Calculations on a freestanding HfO2 membrane with (-101) faces and 8 cation layers, derived from the monoclinic P21/c polymorph (35 Å² surface cell, 5 H2O added to each of the top and bottom faces) with one-shot HSE06 on r²SCAN+rVV10 orbitals and geometries (remark: this method missed its lab check; some molecules are loosely bound and turn easily; sensitive to the arrangement of H; the k-mesh can miss a band edge) yield an ionization energy (IE) from the bulk VBM to the mean vacuum level of the two faces of 6.69 eV.
Calculations on W on C's site in C (Fd-3m) (charge -1, 1 unpaired electron, no free-carrier scattering, 1e20 defects/cm³) with PBEsol (partly with r²SCAN force constants) + T-matrix and Boltzmann transport (remark: the same calculation in r2SCAN missed its lab check on dopants that give free carriers; leaves out scattering by the defect's spin or reorientation; rough, as its electronic state depends on the k-points; rough, as its distortion may be an artifact of one k-point; the force constants are rough; sensitive to a small gap between the defect's levels) yield a thermal conductivity (lattice part, 200 K) of 378 W/mK, a thermal conductivity (lattice part, 400 K) of 352 W/mK and a thermal conductivity (lattice part, 600 K) of 338 W/mK.
Calculations on an O atom (neighbours Ga at 1.75 Å (which has 4 O), Ga at 1.76 Å (4 O); 1.56 Å from the defect) at an O vacancy (charge +2; the missing O was bonded to 2 Ga; nearest metals Ga at 2.7 Å, Ga at 2.7 Å, Ga at 2.9 Å, Ga at 2.9 Å and Ga at 3.4 Å) in amorphous In-Ga oxide (In:Ga = 1:5) (1 eV broadening, energy scale calibrated to ZnO's measured peak) with r²SCAN with a full core hole (remark: not checked against measurements; a learned potential made the glass; includes a lasting rearrangement of the glass) yield a cross section at the 1st of 4 maxima in the O K-edge NEXAFS spectrum of 0.78 Mb, a peak absorption cross section at the oxygen K edge (2nd peak out of 4) of 0.90 Mb, a photoabsorption cross-section σ at the 3rd of 4 O K-edge peaks of 0.51 Mb and an O K-edge NEXAFS peak height (absolute cross section, 4th of 4 peaks) of 0.42 Mb.
With DFT-HSE06, we obtain for Nb substituting for Ga (Nb_Ga) in ordered Ga0.75Al0.25P (P-43m) (alloy with an ordered atomic arrangement) a zero-phonon line (ZPL) for electron capture at q = +1 of 1.59 eV, a lattice relaxation energy for electron capture by the +1 charge state of 0.14 eV, a mean phonon energy Eph for capture of an electron by the +1 charge state of 42 meV, a lower limit on the Huang–Rhys factor for electron capture by a center of charge +1 of 3.5, a classical nonradiative multiphonon (NMP) barrier for electron capture in charge state +1 of 3.61 eV and a luminescence peak if a centre of charge +1 captures an electron radiatively of 1.45 eV.